Calculated properties

Na3Pu3SnSe8 in R-3m
functional: r2SCAN+rVV10
average Bader charge of Na: 0.86 e
average Bader charge of Pu: 1.75 e
average Bader charge of Sn: 1.29 e
average Bader charge of Se: -1.14 e

DyIrSi in Pnma
functional: r2SCAN
remark: metallic, and in good metals electrons carry most of the heat
B/G: 1.98
longitudinal elastic wave velocity (vl): 4.67 km s⁻¹
transverse sound velocity: 2.57 km s⁻¹
Debye-averaged speed of sound: 2.86 km s⁻¹
Debye characteristic temperature: 326 K
κ_min: 0.80 W m⁻¹ K⁻¹

BLa₂PdPt₆ in R3̄m
functional: r2SCAN
worst-axis ρ0λ: 16.8 ×10⁻¹⁶ Ω m²

Ca₃Cd₃CoO₈ in R3̄m
functional: HSE06
max. abs. magnetic moment per Co atom (within atomic spheres): 1.17 μB

CaCl₆MoTl in P3̄1c
functional: r2SCAN+U+rVV10
net magnetization: 0.00 μB/atom

AsCs₄K₂Sb in P6̄m2
functional: r2SCAN+rVV10
average Bader charge of Cs: 0.62 e
average Bader charge of K: 0.70 e
average Bader charge of Sb: -1.93 e
average Bader charge of As: -1.94 e

Y3Ru8B6 in Fmmm
functional: r2SCAN
Y 4d orbital occupancy per atom: 1.9
yttrium 4d band centre (filled states only, Fermi level at zero): -2.46 eV
Ru 4d orbital occupancy per atom: 7.2
ruthenium 4d band centre (filled states only, Fermi level at zero): -2.63 eV
B 2p orbital occupancy per atom: 2.3
boron 2p band centre (filled states only, Fermi level at zero): -3.67 eV

AuCa₄Mg₃ in P4/mmm
functional: r2SCAN
incompressibility: 31 GPa

Ni₃Pd₃Se₈ in R3̄m
functional: HSE06
max. abs. magnetic moment per Ni atom (within atomic spheres): 1.33 μB
max. abs. magnetic moment per Pd atom (within atomic spheres): 0.22 μB

Mg₅Pd₂Sc₄ in P2/m
functional: r2SCAN
average volume per atom: 22.1 A^3/atom

BiNb₆Ta in Pm3̄
functional: r2SCAN
color coordinate L*: 81
a* (CIELAB colour): 1
colour coordinate b*: 1
C*ab: 2

In₂O₅Ti in Pnma
functional: r2SCAN + SOC
VB spin splitting: 0.00 meV
valence-band linear Rashba/Dresselhaus spin-splitting coefficient: 0.00 eV Å
conduction-band spin splitting Δc: 0.00 meV
spin-splitting coefficient α for conduction electrons: 0.00 eV Å